Computed values

Within DFT-HSE06, a Ce dopant on an Al site in corundum (Al₂O₃) (with the pure elements as reservoirs) (remark: a hybrid suits this metal reservoir poorly; not checked against measurements) is found to have a formation energy with Fermi level in mid gap of 2.21 eV, a most stable charge with Fermi level in mid gap of 0.00 e, a formation energy with Fermi level at valence band top (charge +2) of -1.74 eV, a formation energy with Fermi level at valence band top (charge +1) of -1.64 eV and a formation energy with Fermi level at valence band top (charge 0) of 2.21 eV. an O vacancy with added 2 H near the interface of amorphous HfO2 on amorphous InGaZn4O7 (1.0 Å into the amorphous HfO2 from interface 1) was studied in HISS (remark: one site in one model; one charge is only metastable; the passivant doesn't stay bonded at the defect; the defect moves or rebonds away from this site; a nearby site is lower; a lower state of another sort isn't counted; its depth differs with its charge; the same calculation in HSE06 missed its lab check), where its transition level above valence band of amorphous InGaZn4O7 (+4/+2) equals 4.17 eV. Interstitial Cu in rutile TiO2 (P42/mnm) was studied in DFT-HSE06 (remark: a lower state may be missing; this method missed its lab check on levels), where its zero phonon line (electron capture at charge +3) equals 2.55 eV, its relaxation energy (electron capture at charge +3) equals 0.98 eV, its mean phonon energy (electron capture at charge +3) equals 70 meV, its lower bound on the Huang Rhys factor (electron capture at charge +3) equals 13.9, its classical barrier to nonradiative capture (electron capture at charge +3) equals 0.63 eV and its emission peak if radiative (electron capture at charge +3) equals 1.57 eV. an isolated pair of neutral Nb and Tc atoms (lowest electronic state found, relative to the separate atoms) was studied in scalar-relativistic PBE0 (remark: not checked against measurements), where its interaction energy (0.3 Å apart) equals 10516.3 eV, its interaction energy (0.35 Å apart) equals 7149.0 eV, its interaction energy (0.4 Å apart) equals 5074.4 eV, its interaction energy (0.45 Å apart) equals 3556.1 eV, its interaction energy (0.5 Å apart) equals 2558.9 eV and its interaction energy (0.6 Å apart) equals 1438.2 eV. the gas-phase reaction Ge(nPr)4 → GeH(nPr)3 + propene was studied in ωB97M(2)//PBE0-D3(BJ) (remark: not checked against measurements), where its activation enthalpy at 298 K (one step) equals 362.4 kJ/mol. An O atom (of a hydroxyl; neighbours Ga at 1.95 Å (which has 5 O), In at 2.14 Å (6 O); H at 0.982 Å; 0.98 Å from the defect) at interstitial H (charge +1; as a hydroxyl; nearest metals Ga at 2.3 Å, Ga at 2.7 Å, In at 2.8 Å, Zn at 2.9 Å and In at 3.0 Å) in amorphous InGaZnO4 (cooled at 3 K/ps) was studied in LAK ΔSCF on r2SCAN geometries (remark: a learned potential made the glass; includes a lasting rearrangement of the glass; without the cell's charged background, about 0.2 eV higher per unit of positive charge), where its core-level O 1s binding-energy shift (relative to its element's mean in the defect-free film) equals 1.02 eV. Ta(NH)Br₃/ε-TaN(10-11) (N-terminated surface) was studied in rev-vdW-DF2 (remark: this method missed its lab check; some starts fell apart, so it may be short-lived), where its formation energy (against Ta(s), HBr(g), NH3(g) and H2(g)) equals -7.36 eV. Within transition-state theory on rev-vdW-DF2//r2SCAN+rVV10 (no better than guessing on published processes), the initial uptake of dicarbonyl(cyclopentadienyl)(ethyl)ruthenium after the inhibitor aniline (100 Pa; a layer with a one-molecule gap in each cell wherever it stays) on bare Ru(0001) surface versus a methylated amorphous SiO₂ surface used to model SiOCH, with 2.8 Si-CH₃ and 1.4 OH per nm² (precursor at 10 Pa) (remark: this method missed its lab check on sticking probabilities; first steps on ideal surfaces, not a film's selectivity; one patch of a glass that a learned potential made; the slab may have a lower form; this approach missed its lab check on selectivity; uptake on Ru(0001) may be too high; uptake on SiOCH is rough) is found to have a log10 of the uptake rate on Ru(0001) over that on SiOCH (150 °C) of 14.3, a log10 of the uptake rate on Ru(0001) over that on SiOCH (250 °C) of 11.8 and a log10 of the uptake rate on Ru(0001) over that on SiOCH (350 °C) of 10.4. The etch reaction MgCl2(s) + 2 NH3(g) → MgCl2(NH3)2(g) of MgCl₂ in its bulk form (R-3m) was studied in HSE06-D3(BJ)//r2SCAN+rVV10 (remark: only r2SCAN+rVV10 has a lab check's verdict), where its overall reaction energy per atom removed equals 0.40 eV. Within TASK, substitutional N on the O site near the amorphous Al₂O₃/bixbyite In₂O₃(001) interface (2.5 Å into the bixbyite In2O3 from interface 1) (remark: one site in one model; shallow levels aren't counted) is found to have a stable charge with the Fermi level at the VBM of bixbyite In2O3 of 3 e and a stable charge with the Fermi level at the CBM of bixbyite In2O3 of -1 e. An O atom (in C8H11O2Si; bonded to C and Si) of the adsorbed product of the step O-H* + SiPh(OMe)3 → O-SiPh(OMe)2* + MeOH on a-SiO₂ (4.1 OH/nm²) (coverage 0.69 per nm²) was studied in r2SCAN+rVV10 (remark: one small patch, and a learned potential made the glass; the surface is metastable, as it has a lower form; the product may have lower forms), where its bond length O-C equals 1.43 Å, its bond length O-Si equals 1.62 Å and its height above the adsorbate-free surface's top heavy atom equals 2.0 Å. Within LAK on r2SCAN geometries, GaN (space group P63mc) doped with 2.7×10²¹ cm⁻³ Ge (6.25% of the N sublattice) (periodic array of neutral dopants, at the undoped r2SCAN lattice, no spin-orbit coupling) (remark: not checked against measurements; the valence band edge is ill-defined) is found to have a calculated mean energy of the third-lowest minority-spin impurity band in the gap (above the valence band edge) of 1.75 eV, a calculated bottom of the third-lowest minority-spin impurity band in the gap (above the valence band edge) of 0.97 eV, a calculated top of the third-lowest minority-spin impurity band in the gap (above the valence band edge) of 2.35 eV, a filling of the third-lowest minority-spin impurity band in the gap of 39 %, a share on Ge of the third-lowest minority-spin impurity band in the gap of 33 % and a share on Ge's neighbors of the third-lowest minority-spin impurity band in the gap of 30 %. SiH₂Cl₂(ads) on bare β-phase Si₃N₄(0001) (coverage 0.67 per nm², intact) was studied in r2SCAN+rVV10 (remark: partly dissociated, with a bond stretched by over 18%; the surface is metastable, as it has a lower form; at best metastable, as a reacted form is lower in r2SCAN+rVV10), where its shortest bond from adsorbate Cl to surface Si equals 2.11 Å, its shortest bond from adsorbate Si to surface N equals 1.74 Å, its largest change in Si-Cl bond length on adsorption equals 0.509 Å and its largest change in Si-H bond length on adsorption equals -0.016 Å. the reaction Al(Me-amd)(C2H5)* → Al(C2H5)* + Me-amd* on Al/Rh-terminated RhAl(110) (Me-amd: N,N'-dimethylacetamidinate) was studied in harmonic transition-state theory on optB88-vdW//rev-vdW-DF2 (remark: the same calculation in rev-vdW-DF2 missed its lab check on barriers), where its log10 of the forward rate constant in s⁻¹ (200 °C) equals 7.9, its log10 of the forward rate constant in s⁻¹ (300 °C) equals 8.6, its log10 of the forward rate constant in s⁻¹ (400 °C) equals 9.2 and its log10 of the backward rate constant in s⁻¹ (300 °C, per site at unit coverages) equals 11.1. Within optB88-vdW//r2SCAN+rVV10, the reaction Ru(dmbd)(CO)2* + H2 → Ru(dmbd)(CO)2(H2) (which leaves the surface) on a-HfO₂ surface terminated by OH (6.7 nm⁻²), with Ru(dmbd)(CO)₂ chemisorbed through loss of CO from Ru(dmbd)(CO)₃ (1.19 nm² cell) (remark: not checked against measurements; a lower path may exist; one patch of a glass that a learned potential made; the precursor's own reaction is doubtful; the reference surface relaxed to a lower form; the saddle may be that of another motion) is found to have a transition-state energy (relative to the separated reactants) of 0.49 eV. ordered Mg₀.₆₂₅Hg₀.₃₇₅ (P6₃/mcm, #193) (r2SCAN structure) was studied in PBEsol + Boltzmann transport with a constant mean free path (remark: not checked against measurements), where its transverse orbital magnetoresistance Δρ/ρ (averaged over three axes, with field times mean free path at 100 T nm) equals 7.0 %, its transverse orbital magnetoresistance Δρ/ρ (averaged over three axes, with field times mean free path at 1000 T nm) equals 110 %, its longitudinal orbital magnetoresistance Δρ/ρ (averaged over three axes, with field times mean free path at 100 T nm) equals 3.6 % and its longitudinal orbital magnetoresistance Δρ/ρ (averaged over three axes, with field times mean free path at 1000 T nm) equals 37 %. the aqueous reaction HCl + GeH2(GeH3)2 → GeH2Cl(GeH3) + GeH4 (undissociated molecules at 1 mol/L in pure water, no explicit solvent) was studied in r2SCAN-D4/SMD//B3LYP-D4 (remark: checked against only a few measurements), where its Gibbs energy of reaction at 25 °C equals -41.3 kJ/mol. The reaction [C4H8O]H* + Hf(NMe2)4 → [C4H8O]Hf(NMe2)3* + HNMe2 (Hf(NMe2)4 = tetrakis(dimethylamido)hafnium) at a full inhibitor layer of butanal (bound by butanal + H* → C4H9O*; 3.0 per nm²), less one molecule per cell, on m-ZrO₂(-111) hydroxylated with 4.5 bridging OH nm⁻² (1.33 nm² cell, gas at 10 Pa) was studied in transition-state theory on HSE06-D3(BJ)//r2SCAN+rVV10 (remark: not checked against measurements; an unconfirmed saddle; with estimated vibrations), where its log10 of the rate constant of the reaction from the adsorbed state in s⁻¹ (250 °C) equals 0.5. MoO₂Cl₂ on Mo(321) was studied in detailed balance with unit sticking on optB88-vdW//rev-vdW-DF2 (remark: the same calculation in rev-vdW-DF2 missed its lab check on binding energies; some starts fell apart, so it may be short-lived), where its log10 of the desorption rate constant in s⁻¹ (200 °C) equals -45.9, its log10 of the desorption rate constant in s⁻¹ (300 °C) equals -34.7 and its log10 of the desorption rate constant in s⁻¹ (400 °C) equals -26.9. Within PBE0-D3(BJ)//ωB97X-D3(BJ), the loss of O⁻ from TeOF₄ on gas-phase electron attachment to leave neutral TeF₄ (remark: not checked against measurements) is found to have a thermochemical threshold energy at 0 K of 0.28 eV. An O atom (bonded to 2 Ga and 1 Zn; 3.37 Å from the defect) at an O vacancy (charge +2; the missing O was bonded to 2 Ga and 1 Zn; nearest metals Zn at 1.9 Å, Ga at 2.2 Å, Zn at 2.5 Å, Zn at 2.6 Å and Ga at 2.9 Å) in amorphous In-Ga-Zn oxide (In:Ga:Zn = 1:1:2) was studied in DFT-r2SCAN (remark: not checked against measurements; a learned potential made the glass; includes a lasting rearrangement of the glass; without the cell's charged background, about 0.2 eV higher per unit of positive charge; with the core hole its sign may differ), where its initial-state O 1s binding-energy shift (relative to its element's mean in the defect-free film) equals 0.27 eV and its initial-state O 1s binding-energy shift (relative to the same atom without the defect) equals -0.24 eV. Within r2SCAN on r2SCAN+rVV10 geometries, an F atom (bonded to 3 Co of the surface; one of 2 alike) of reacted XeF2 (split into Xe (with no bond to the surface) and 2 × F (on Co)) on bare Co(0001) (coverage 1.19 per nm²) (remark: other products may be lower) is found to have a Bader charge of F (ground state) of -0.70 e, a Bader charge of F (with the core hole, counting its charge) of -0.05 e and an adsorbate's gain of Bader electrons with the core hole (which overstates the charge transfer) of 0.39. the gas-phase reaction TiF4(PMe3) → TiF4 + PMe3 was studied in CCSD(T)//PBE0-D3(BJ) (remark: not checked against measurements), where its bond dissociation enthalpy at 298 K equals 65.6 kJ/mol. Within rev-vdW-DF2, solid Cu(C11H19O2)(C8H18Si2) (C11H19O2 has SMILES CC(C)CC(=O)C=C([O-])C(C)(C)C, C8H18Si2 has SMILES C[Si](C)(C)C#C[Si](C)(C)C) (molecular crystal, space group P21/c, 4 formula units per primitive cell) (remark: this method missed its lab check on differences between like compounds; melting and decomposition are ignored; this method overstates metal-organics' vapor pressures, on average over tenfold; a very soft mode may overstate the entropy and pressure; this functional's sublimation energies depend on the pseudopotentials) is found to have a log10 of the vapor pressure in Pa (25 °C) of -3.8, a log10 of the vapor pressure in Pa (75 °C) of -0.3, a log10 of the vapor pressure in Pa (125 °C) of 2.3, a log10 of the vapor pressure in Pa (175 °C) of 4.4 and a sublimation temperature at a vapor pressure of 1 Torr of 394 K. the gas-phase dissociation Cu(acac)(NCMe)⁺ → Cu(acac)⁺ + MeCN (NCMe: acetonitrile, acac: acetylacetonato) was studied in ωB97M-V//ωB97X-D3(BJ) (remark: not checked against measurements; the double hybrid and the other functionals disagree), where its dissociation energy at 0 K equals 2.31 eV. The Rh vacancy at the (111) coherent twin boundary in Rh (Fm-3m, #225) was studied in DFT-r2SCAN (remark: not checked against measurements), where its segregation energy (on the site nearest the fault plane, negative if bound) equals -0.138 eV. Within scalar-relativistic CCSD(T), the Co + La system (two neutral atoms in free space) (lowest electronic state found, relative to the separate atoms) (remark: not checked against measurements) is found to have an interaction energy (1 Å apart) of 136.4 eV, an interaction energy (1.1 Å apart) of 80.11 eV and an interaction energy (1.2 Å apart) of 47.01 eV. Within scalar-relativistic MP2, the Si + Ti system (two neutral atoms in free space) (lowest electronic state found, classical scattering by the repulsive part of the potential, by centre-of-mass energy) (remark: not checked against measurements; less sure, as one determinant describes the pair poorly) is found to have a momentum-transfer cross section (at 100 eV) of 3.15 Å², a momentum-transfer cross section (at 300 eV) of 1.83 Å², a momentum-transfer cross section (at 1000 eV) of 0.807 Å² and a momentum-transfer cross section (at 3000 eV) of 0.359 Å². Within harmonic transition-state theory on r2SCAN+rVV10//rev-vdW-DF2, the surface reaction CHCHC(O)CHCCHC* + O* ⟶ CCHC(O)CHCCHC* + OH* on the Ru(0001) slab (remark: the same calculation in rev-vdW-DF2 missed its lab check on barriers) is found to have a log10 of the forward rate constant in s⁻¹ (200 °C, per site at unit coverages) of -2.1, a log10 of the forward rate constant in s⁻¹ (300 °C, per site at unit coverages) of 0.6, a log10 of the forward rate constant in s⁻¹ (400 °C, per site at unit coverages) of 2.5 and a log10 of the backward rate constant in s⁻¹ (300 °C, per site at unit coverages) of 3.8. An In atom (neighbours O at 2.04, 2.10, 2.17, 2.25, 2.25 and 2.34 Å; nearest metal Zn at 2.98 Å; 3.95 Å from the defect) at an O vacancy holding two H (charge +1; as two H on metals; the missing O was bonded to 4 In and 1 Zn; nearest metals Zn at 1.9 Å, In at 2.4 Å, In at 2.6 Å, In at 2.8 Å and In at 2.8 Å) in amorphous In-Zn-O with In:Zn = 5:1 was studied in HSE06 on r2SCAN geometries (remark: a learned potential made the glass; the structure isn't a minimum in HSE06; this method's Ga and In couplings were 30 to 70% too small in two measured radicals; the isotropic part lacks core polarization; this form is never the stable one in HSE06), where its isotropic ¹¹⁵In hyperfine coupling equals -20.2 MHz, its principal ¹¹⁵In hyperfine value (smallest in size) equals -19.8 MHz, its principal ¹¹⁵In hyperfine value (middle in size) equals -20.1 MHz and its principal ¹¹⁵In hyperfine value (largest in size) equals -20.7 MHz. Within HSE06 on r2SCAN+rVV10 geometries, single-layer GeSe with the SnS-type structure (at +4% strain along the armchair axis with the other axis held, uniform polarization reversal at fixed lattice) (remark: not checked against measurements; not at this method's own saddle) is found to have a switching barrier of 499.75 meV per 4-atom cell. Within DFT-r2SCAN, Ca-Ti co-doped h-BN-like GaN (8.33% Ca, 8.33% Ti of cation sites), constrained to be planar (stress-free, one quasi-random Ga40Ca4Ti4N48 cell) (remark: not checked against measurements) is found to have a lattice constant a of 3.382 Å and a lattice constant c of 4.651 Å.